Calculated properties

ωB97X-D3(BJ) predicts that the transition state of the gas-phase reaction Hf(N(CH3)2)4 + SiH3NHSiH3 → Hf(N(SiH3)2)(N(CH3)2)3 + HN(CH3)2 (singlet path; second reactant: a molecular model of an imide bridge; surface modeled: silicon nitride) has a r(H–N) for the bond being formed of 1.42 Å and a Mayer bond order (MBO) of the H–N bond being formed of 0.31.
ωB97X-D3(BJ) gives the transition state of the gas-phase protolysis Ti(N(CH3)2)4 + N2H4 → Ti(N(CH3)2)3(NH2NH) + HN(CH3)2 (singlet path) a r(H–N) for the bond being formed of 1.37 Å and a Mayer bond order (MBO) of the H–N bond being formed of 0.37.
ωB97X-D3(BJ) gives the reactant complex of the gas-phase reaction Hf(N(CH3)2)3Cp + Si(OH)(NH2)3 → Hf(OSi(NH2)3)(N(CH3)2)2Cp + HN(CH3)2 (singlet; second reactant: a molecular model of a silanol on nitride; surface modeled: silicon nitride) a r(H–N) for the bond made in the reaction of 1.85 Å and a H-N MBO (bond formed on reaction) of 0.07.
ωB97X-D3(BJ) predicts that the transition state of the gas-phase protolysis Mo(N(CH3)2)4 + CH3OH → Mo(N(CH3)2)3(CH3O) + HN(CH3)2 (reaction path with 2S+1 = 1) has a r(H–N) for the bond being formed of 1.24 Å and a Mayer bond order (MBO) of the H–N bond being formed of 0.48.
ωB97X-D3(BJ) gives the gas-phase reaction Al(CH3)3 + cyclo[NHSiH2NHSiH2] → Al(cyclo[NSiH2NHSiH2])(CH3)2 + CH4 (second reactant: a molecular model of a silazane ring of two Si; surface modeled: silicon nitride) (remark: a structure keeps a stray imaginary mode) a r(H-N) for the reacting bond of reactant 2 of 1.00 Å and a MBO of the reacting H–N bond in reactant 2 of 0.96.
ωB97X-D3(BJ) predicts that the transition state of the gas-phase reaction Si(CH3)2(N(CH3)2)2 + Si(NH2)(OSiH3)3 → Si(CH3)2(N(CH3)2)(NHSi(OSiH3)3) + HN(CH3)2 (singlet path; second reactant: a molecular model of an amino group on oxide; surface modeled: silicon oxynitride) has a r(H–N) for the bond being formed of 1.05 Å and a Mayer bond order (MBO) of the H–N bond being formed of 0.83.
ωB97X-D3(BJ) gives the gas-phase reaction HN(CH3)2 + Si(O)(OSiH3)2 → Si(OH)(OSiH3)2(N(CH3)2) (second reactant: a molecular model of a silanone, which is an Si=O; surface modeled: silica) a length of the reacting H–N bond in the first reactant of 1.01 Å and a Mayer bond order (MBO) of the reactive H–N bond in the first reactant of 0.98.
ωB97X-V gives the gas-phase reaction MoOF4 + cyclo[NHSiH2NHSiH2] → Mo(cyclo[NSiH2NHSiH2])(OH)F4 (second reactant: a molecular model of a silazane ring of two Si; surface modeled: silicon nitride) a hydrogen–nitrogen distance across the broken bond in the product of 3.25 Å, a Mayer bond index for the cleaved H-N bond in the product of 0.00, a r_Mo–N (new bond, product geometry) of 1.85 Å, a Mayer bond order of the product's new molybdenum–nitrogen bond of 1.30, a r_H–O (new bond, product geometry) of 0.97 Å and a Mayer bond order of the product's new hydrogen–oxygen bond of 0.93.
ωB97X-D3(BJ) predicts that RuO4 + N2H4 → RuO3(NH2NH)(OH) (addition, gas phase) (remark: a species has a lower, rearranged form) has a hydrogen–nitrogen distance across the broken bond in the product of 3.35 Å, a Mayer bond index for the cleaved H-N bond in the product of 0.00, a r_Ru–N (new bond, product geometry) of 2.20 Å, a Mayer bond order of the product's new ruthenium–nitrogen bond of 0.81, a r_H–O (new bond, product geometry) of 0.98 Å and a Mayer bond order of the product's new hydrogen–oxygen bond of 0.92.
ωB97X-D3(BJ) gives the product complex of the gas-phase reaction Si(CH3)2(N(CH3)2)2 + HOSiH2OSiH2OH → Si(CH3)2(N(CH3)2)(OSiH2OSiH2OH) + HN(CH3)2 (singlet; second reactant: a molecular model of a pair of neighbouring silanols; surface modeled: silica) a r(H–N) for the bond made in the reaction of 1.02 Å and a H-N MBO (bond formed on reaction) of 0.93.
ωB97X-D3(BJ) predicts that the transition-state structure for vapor-phase formation of NH2SiH2OSiH2OH from NH3 and cyclo-(OSiH2OSiH2) (singlet path; second reactant: a molecular model of a siloxane ring of two Si; surface modeled: silica) has a breaking hydrogen–nitrogen bond distance of 1.07 Å, a MBO(H–N) for the breaking bond of 0.83, a breaking silicon–oxygen bond distance of 2.31 Å, a MBO(Si–O) for the breaking bond of 0.34, a r(H–O) for the bond being formed of 1.62 Å and a Mayer bond order (MBO) of the H–O bond being formed of 0.17.
ωB97X-D3(BJ) gives the product complex of the gas-phase reaction Hf(N(CH3)2)3Cp + SiH3NHSiH3 → Hf(N(SiH3)2)(N(CH3)2)2Cp + HN(CH3)2 (singlet; second reactant: a molecular model of an imide bridge; surface modeled: silicon nitride) a r(H–N) for the bond made in the reaction of 1.02 Å and a H-N MBO (bond formed on reaction) of 0.94.
ωB97X-D3(BJ) predicts that the product complex of the gas-phase silylation Cu(Me-amd) + SiH4 → Cu(SiH3) + HMe-amd (singlet; HMe-amd: N,N'-dimethylacetamidine, Me-amd: N,N'-dimethylacetamidinate) has a r(H–N) for the bond made in the reaction of 1.00 Å and a H-N MBO (bond formed on reaction) of 0.98.
ωB97X-D3(BJ) gives the product complex of the gas-phase protolysis Ir(Me-amd)(CO)2 + N2H4 → Ir(NH2NH)(CO)2 + HMe-amd (singlet; HMe-amd: N,N'-dimethylacetamidine, Me-amd: N,N'-dimethylacetamidinate) a r(H–N) for the bond made in the reaction of 1.03 Å and a H-N MBO (bond formed on reaction) of 0.92.
ωB97X-D3(BJ) gives the transition state of the gas-phase reaction HN(CH3)2 + Si(OH)(OSiH3)3 → H2O + Si(OSiH3)3(N(CH3)2) (singlet path, step 1 of 2; second reactant: a molecular model of a lone silanol; surface modeled: silica) a r_H–N (bond cleaved in the reaction) of 1.03 Å, a Mayer bond order (MBO) of the H–N bond cleaved during the reaction of 0.87, a r_Si–O (bond cleaved in the reaction) of 2.29 Å, a Mayer bond order (MBO) of the Si–O bond cleaved during the reaction of 0.26, a r(H–O) for the bond made in the reaction of 1.83 Å and a H-O MBO (bond formed on reaction) of 0.09.
ωB97X-D3(BJ) gives the transition state of the gas-phase addition Nb((CH3)3CN)(N(CH3)2)3 + NH3 → Nb((CH3)3CNH)(N(CH3)2)3(NH2) (reaction path with 2S+1 = 1) a breaking hydrogen–nitrogen bond distance of 1.37 Å, a MBO(H–N) for the breaking bond of 0.39, a r(Nb–N) for the bond being formed of 2.34 Å, a Mayer bond order (MBO) of the Nb–N bond being formed of 0.59, a r(H–N) for the bond being formed of 1.24 Å and a Mayer bond order (MBO) of the H–N bond being formed of 0.44.
ωB97X-D3(BJ) predicts that the reactant complex of the gas-phase reaction Si(CH3)3(NHSi(CH3)3) + Si(NH2)(OSiH3)3 → Si(CH3)3(NHSi(OSiH3)3) + Si(CH3)3(NH2) (singlet; second reactant: a molecular model of an amino group on oxide; surface modeled: silicon oxynitride) has a r(H–N) for the bond made in the reaction of 2.22 Å and a H-N MBO (bond formed on reaction) of 0.04.
ωB97X-D3(BJ) gives the transition state of the gas-phase silylation Ta((CH3)3CN)(N(CH3)2)3 + SiH4 → Ta((CH3)3CN)(N(CH3)2)2(SiH3) + HN(CH3)2 (reaction path with 2S+1 = 1) a r(H–N) for the bond being formed of 1.23 Å and a Mayer bond order (MBO) of the H–N bond being formed of 0.44.
ωB97X-D3(BJ) gives the product complex of the gas-phase reaction Zr(N(CH3)2)4 + Si(OH)(NH2)3 → Zr(OSi(NH2)3)(N(CH3)2)3 + HN(CH3)2 (singlet; second reactant: a molecular model of a silanol on nitride; surface modeled: silicon nitride) a r(H–N) for the bond made in the reaction of 1.02 Å and a H-N MBO (bond formed on reaction) of 0.94.
ωB97X-D3(BJ) gives the transition state of the gas-phase reaction Si(CH3)3(N(CH3)2) + HOSiH2OSiH2OH → Si(CH3)3(OSiH2OSiH2OH) + HN(CH3)2 (singlet path; second reactant: a molecular model of a pair of neighbouring silanols; surface modeled: silica) a r(H–N) for the bond being formed of 1.03 Å and a Mayer bond order (MBO) of the H–N bond being formed of 0.87.
ωB97X-D3(BJ) gives the saddle point for the gas-phase MoOCl4 + N2H4 → Mo(NH2NH)(OH)Cl4 addition (reaction path with 2S+1 = 1) a breaking hydrogen–nitrogen bond distance of 1.32 Å, a MBO(H–N) for the breaking bond of 0.37, a r(Mo–N) for the bond being formed of 2.15 Å, a Mayer bond order (MBO) of the Mo–N bond being formed of 1.34, a r(H–O) for the bond being formed of 1.19 Å and a Mayer bond order (MBO) of the H–O bond being formed of 0.52.
ωB97X-D3(BJ) gives the transition state of the gas-phase reaction MoOF4 + cyclo[NHSiH2NHSiH2] → Mo(cyclo[NSiH2NHSiH2])(OH)F4 (singlet path; second reactant: a molecular model of a silazane ring of two Si; surface modeled: silicon nitride) a breaking hydrogen–nitrogen bond distance of 1.50 Å, a MBO(H–N) for the breaking bond of 0.21, a r(Mo–N) for the bond being formed of 2.09 Å, a Mayer bond order (MBO) of the Mo–N bond being formed of 0.78, a r(H–O) for the bond being formed of 1.09 Å and a Mayer bond order (MBO) of the H–O bond being formed of 0.68.
ωB97X-D3(BJ) predicts that the reactant complex of the gas-phase reaction Si(CH3)2(N(CH3)2)2 + Si(OH)(OSiH3)3 → Si(CH3)2(N(CH3)2)(OSi(OSiH3)3) + HN(CH3)2 (singlet; second reactant: a molecular model of a lone silanol; surface modeled: silica) has a r(H–N) for the bond made in the reaction of 1.71 Å and a H-N MBO (bond formed on reaction) of 0.14.
ωB97X-D3(BJ) gives the transition state of the gas-phase reaction Ru(C2H5)Cp(CO) + Si(NH2)4 → RuH(NHSi(NH2)3)(C2H5)Cp(CO) (singlet path; second reactant: a molecular model of an amino group; surface modeled: silicon nitride) a breaking hydrogen–nitrogen bond distance of 1.66 Å, a MBO(H–N) for the breaking bond of 0.12, a r(Ru–H) for the bond being formed of 1.57 Å, a Mayer bond order (MBO) of the Ru–H bond being formed of 0.71, a r(Ru–N) for the bond being formed of 2.12 Å and a Mayer bond order (MBO) of the Ru–N bond being formed of 0.59.
ωB97X-D3(BJ) gives the transition state of the gas-phase silylation SiH(N(CH3)2)3 + SiH4 → CH3N(CH3)SiH(SiH3)N(CH3)CH3 + HN(CH3)2 (reaction path with 2S+1 = 1) a r(H–N) for the bond being formed of 1.06 Å and a Mayer bond order (MBO) of the H–N bond being formed of 0.77.
ωB97X-D3(BJ) gives the reactant complex of the gas-phase reaction Hf(N(CH3)2)3Cp + SiH3OH → Hf(N(CH3)2)2(OSiH3)Cp + HN(CH3)2 (singlet; second reactant: a molecular model of a lone silanol, in its smallest model; surface modeled: silica) a r(H–N) for the bond made in the reaction of 3.08 Å and a H-N MBO (bond formed on reaction) of 0.00.
ωB97X-D3(BJ) predicts that the transition state of the gas-phase reaction Hf(N(CH3)2)3Cp + cyclo[NHSiH2NHSiH2] → Hf(cyclo[NSiH2NHSiH2])(N(CH3)2)2Cp + HN(CH3)2 (singlet path; second reactant: a molecular model of a silazane ring of two Si; surface modeled: silicon nitride) has a r(H–N) for the bond being formed of 1.41 Å and a Mayer bond order (MBO) of the H–N bond being formed of 0.30.
ωB97X-D3(BJ) predicts that an intermediate in the gas-phase protonolysis reaction SiH3N(CH3)2 + HI → SiH3I + HN(CH3)2 (singlet PES, new H–N bond alongside the initial Si–N bond, without any other reacting bonds) has a r(H–N) for the bond made in the reaction of 1.06 Å and a H-N MBO (bond formed on reaction) of 0.79.
ωB97X-D3(BJ) predicts that the gas-phase reaction Mo(cyclo[CH2CHCHCHCHCHCH])(CO)2 + SiH3NHSiH3 → MoH(cyclo[CH2CHCHCHCHCHCH])(N(SiH3)2)(CO)2 (second reactant: a molecular model of an imide bridge; surface modeled: silicon nitride) has a hydrogen–nitrogen distance across the broken bond in the product of 3.59 Å, a Mayer bond index for the cleaved H-N bond in the product of 0.00, a r_Mo–H (new bond, product geometry) of 1.69 Å, a Mayer bond order of the product's new molybdenum–hydrogen bond of 0.80, a r_Mo–N (new bond, product geometry) of 2.17 Å and a Mayer bond order of the product's new molybdenum–nitrogen bond of 0.69.
ωB97X-D3(BJ) predicts that the product complex of the gas-phase silylation Ta(N(CH3)2)5 + SiH4 → Ta(N(CH3)2)4(SiH3) + HN(CH3)2 (spin singlet) has a r(H–N) for the bond made in the reaction of 1.02 Å and a H-N MBO (bond formed on reaction) of 0.91.
ωB97X-D3(BJ) gives the reactant complex of the gas-phase reaction Si(CH3)2(N(CH3)2)2 + C6H5OH → Si(CH3)2(OC6H5)(N(CH3)2) + HN(CH3)2 (singlet; second reactant: a molecular model of a phenolic hydroxyl; surface modeled: an oxidised carbon mask, or a resist) a r(H–N) for the bond made in the reaction of 1.82 Å and a H-N MBO (bond formed on reaction) of 0.07.
ωB97X-D3(BJ) gives the gas-phase reaction Hf(MeCp)2(CH3)2 + SiH3NHSiH3 → Hf(N(SiH3)2)(MeCp)2(CH3) + CH4 (second reactant: a molecular model of an imide bridge; surface modeled: silicon nitride) a r(H-N) for the reacting bond of reactant 2 of 1.01 Å and a MBO of the reacting H–N bond in reactant 2 of 0.91.